{"formula": "K3Cs3Br2ClI3", "sg": "Cm, monoclinic", "xc": "HISS", "remark": "doubtful: it includes the strain energy of another functional's geometry", "energy of mixing from CsKBrI and CsKClI in the R3m structure [meV/atom]": 1.006}